Simulation summary

With HSE06, we obtain for Ni₃Cu₇(1 1 0) [C2/m] (10.2 Å thick film) a work function φ of 4.43 eV.